* ordered Y$_{3}$Mg$_{1.5}$Zn$_{0.5}$ (No. 11): r2SCAN net magnetization 0.13 Bohr magnetons per atom